Calculated properties

AsSCl [P21/m, no. 11]
functional: HSE06+D3
average distance from the Cl site to its 3 nearest neighbors: 2.812 Å